Computed values

crystal, system, functional, remark, I_IR per cell (E ⊥ surface) [km/mol]
hydroxylated (101) face of α-cristobalite SiO2 with 4.9 OH nm⁻² present as single silanols, "band of the bend of CH bonded to two C and Hf (the 5th highest in wavenumber of 5 such; 3 modes per cell) at the reacting site before the step O-Hf(C5H5)(OH)2* + H2O → O-Hf(OH)3* + CpH (earlier: HfCp(NMe2)3 binds at O-H and loses NMe2 as HNMe2, then H2O replaces the grafted group's NMe2 with OH, releasing HNMe2 (twice)), lateral cell size 1.6 nm²", rev-vdW-DF2, not checked against measurements, 60